Simulation summary

Crystal; Symmetry; Case; Theory; Remark; Result
zinc blende GaAs; -; in the AlAs lattice; PBE; -; "mean distance to the nearest neighbour 2.482 Å; mean distance from the Ga site to its 4 nearest neighbours 2.482 Å"
AsNbO4; Pmn21; under uniaxial strain of +2.4% in the [001] direction, other dimensions fixed; PBE+D3(BJ); -; "mean distance to the nearest neighbour 1.854 Å; shortest distance from O to its first shell of neighbours 1.758 Å; longest distance from O to its first shell of neighbours 2.055 Å"
ZrSeTe; -; free-standing 2D crystal; r2SCAN; -; "mean distance to the nearest neighbour 2.768 Å; height between the outermost atoms 3.304 Å; lattice constant a 3.921 Å; mean distance from the Zr site to its 6 nearest neighbours 2.807 Å"
MgSiN2; P3m1; in the MgGeN2 lattice; PBEsol; -; "mean distance to the nearest neighbour 1.825 Å; mean distance from the Si site to its first shell of neighbours 1.661 Å"
Fe2Ge3Si; Fmm2; +3% shear deformation between [001] and [010]; PBEsol; -; "mean distance to the nearest neighbour 2.458 Å; shortest distance from Ge to its first shell of neighbours 2.465 Å; longest distance from Ge to its first shell of neighbours 3.155 Å"
Cd3SnSe2Te2; Pmmm; in the Pb3SnSe2Te2 lattice; r2SCAN; -; "mean distance to the nearest neighbour 3.139 Å; mean distance from the Cd site to its 6 nearest neighbours 3.157 Å"
MnGa4; Im-3m; (001) in-plane biaxial strain of +3.6%, no out-of-plane cell relaxation; PBE; -; "mean distance to the nearest neighbour 2.488 Å; shortest distance from Ga to its first shell of neighbours 2.488 Å; longest distance from Ga to its first shell of neighbours 2.488 Å"
NaLiNb2O6; R3; +0.75% shear deformation between [0001] and [1-100]; PBE; -; "mean distance to the nearest neighbour 1.957 Å; shortest distance from O to its first shell of neighbours 1.878 Å; longest distance from O to its first shell of neighbours 1.890 Å"
Ca3Zr3In2N2; P-4m2; in the Sr3Zr3In2N2 lattice; PBEsol; -; "mean distance to the nearest neighbour 2.547 Å; mean distance from the Ca site to its 2 nearest neighbours 2.449 Å"
InSe; -; free-standing 2D crystal, under an in-plane biaxial strain of +3%; LDA; -; "mean distance to the nearest neighbour 2.648 Å; height between the outermost atoms 3.213 Å; shortest distance from Se to its first shell of neighbours 2.648 Å; longest distance from Se to its first shell of neighbours 2.673 Å"
Mo4Se3Te5; P3m1; +3.38% shear deformation between [1-100] and [0001]; rev-vdW-DF2; -; "mean distance to the nearest neighbour 2.639 Å; shortest distance from Se to its first shell of neighbours 2.559 Å; longest distance from Se to its first shell of neighbours 2.564 Å"
B1 HfC; -; under uniaxial strain of -3% in the [001] direction, other dimensions fixed; PBE; -; "mean distance to the nearest neighbour 2.259 Å; shortest distance from C to its first shell of neighbours 2.259 Å; longest distance from C to its first shell of neighbours 2.328 Å"
tetragonal HfO2; -; under uniaxial strain of +1% in the [001] direction, other dimensions fixed; PBE; -; "mean distance to the nearest neighbour 2.061 Å; shortest distance from O to its first shell of neighbours 2.061 Å; longest distance from O to its first shell of neighbours 2.061 Å"
CdIn2GeO6; P-6m2; on the lattice of CuIn2GeO6; LDA; -; "mean distance to the nearest neighbour 1.929 Å; mean distance from the Cd site to its 5 nearest neighbours 2.060 Å"
In5Ga3O12; P1; (001) in-plane biaxial strain of +2%, no out-of-plane cell relaxation; PBE; -; "mean distance to the nearest neighbour 2.065 Å; shortest distance from In to its first shell of neighbours 2.168 Å; longest distance from In to its first shell of neighbours 2.407 Å"
TiV; I41/amd; in the TiNb lattice; PBEsol; -; "mean distance to the nearest neighbour 2.803 Å; mean distance from the V site to its 8 nearest neighbours 2.803 Å"
ZrSSe; -; free-standing 2D crystal, under an in-plane biaxial strain of +2%; PBEsol; -; "mean distance to the nearest neighbour 2.602 Å; height between the outermost atoms 2.955 Å; shortest distance from Zr to its first shell of neighbours 2.555 Å; longest distance from Zr to its first shell of neighbours 2.696 Å"
In4AlGaAs2Sb4; Cm; (010) in-plane biaxial strain of +1%, no out-of-plane cell relaxation; PBEsol; -; "mean distance to the nearest neighbour 2.630 Å; shortest distance from Al to its first shell of neighbours 2.565 Å; longest distance from Al to its first shell of neighbours 2.677 Å"
Sn6MgZnO8; -; free-standing 2D crystal, under an in-plane biaxial strain of +2%; PBEsol; -; "mean distance to the nearest neighbour 2.115 Å; height between the outermost atoms 2.330 Å; shortest distance from O to its first shell of neighbours 1.997 Å; longest distance from O to its first shell of neighbours 2.267 Å"
WGePt; Amm2; -; PBE; doubtful: the cells may differ in a second way, such as a distortion that only some of them made, so their differences needn't come from the stated change; "mean distance to the nearest neighbour 2.721 Å; lattice constant a 7.768 Å; lattice constant b 3.894 Å; lattice constant c 12.79 Å; mean distance from the Pt site to its 10 nearest neighbours 2.815 Å"
w-BN; P63mc; +2.25% shear strain between [1-100] and [11-20]; PBEsol; -; "mean distance to the nearest neighbour 1.550 Å; shortest distance from N to its first shell of neighbours 1.550 Å; longest distance from N to its first shell of neighbours 1.575 Å"
Zr3TiZn8; R3m; under uniaxial strain of +2.25% in the [0001] direction, other dimensions fixed; r2SCAN; -; "mean distance to the nearest neighbour 2.724 Å; shortest distance from Zr to its first shell of neighbours 3.002 Å; longest distance from Zr to its first shell of neighbours 3.261 Å"
TiNiSi; F-43m; -3.6% biaxial strain in the (110) plane, other dimensions held; PBE; -; "mean distance to the nearest neighbour 2.334 Å; shortest distance from Ni to its first shell of neighbours 2.332 Å; longest distance from Ni to its first shell of neighbours 2.380 Å"
eta-AuSn4; Ccce; (100) in-plane biaxial strain of -3.6%, no out-of-plane cell relaxation; PBE; -; "mean distance to the nearest neighbour 2.835 Å; shortest distance from Sn to its first shell of neighbours 2.835 Å; longest distance from Sn to its first shell of neighbours 3.004 Å"
HfZrO4; P-4m2; in the HfTiO4 lattice; LDA; -; "mean distance to the nearest neighbour 2.039 Å; mean distance from the Zr site to its 4 nearest neighbours 2.043 Å"
FeBO3; R-3c; in the ScBO3 lattice; PBEsol; -; "mean distance to the nearest neighbour 1.539 Å; mean distance from the Fe site to its 6 nearest neighbours 2.111 Å"
ZrSiO4; P321; in the GeSiO4 lattice; PBEsol; -; "mean distance to the nearest neighbour 1.715 Å; mean distance from the Zr site to its 4 nearest neighbours 1.901 Å"
Ba5As3H; P63/mcm; in the Sr5As3H lattice; PBEsol; -; "mean distance to the nearest neighbour 2.997 Å; mean distance from the Ba site to its first shell of neighbours 3.343 Å"
W3MoSe8; Imm2; (010) in-plane biaxial strain of +1.6%, no out-of-plane cell relaxation; PBE+D3(BJ); -; "mean distance to the nearest neighbour 2.544 Å; shortest distance from W to its first shell of neighbours 2.539 Å; longest distance from W to its first shell of neighbours 2.547 Å"
VSSe; -; free-standing 2D crystal; PBEsol; -; "mean distance to the nearest neighbour 2.369 Å; height between the outermost atoms 3.041 Å; lattice constant a 3.198 Å; mean distance from the V site to its 6 nearest neighbours 2.393 Å"
SnP; Fm-3m; in the SnAs lattice; PBEsol; -; "mean distance to the nearest neighbour 2.855 Å; mean distance from the P site to its 6 nearest neighbours 2.855 Å"
Zr3Fe6Sn2C; P-3m1; in the Ti3Fe6Sn2C lattice; PBEsol; -; "mean distance to the nearest neighbour 2.350 Å; mean distance from the Zr site to its first shell of neighbours 2.668 Å"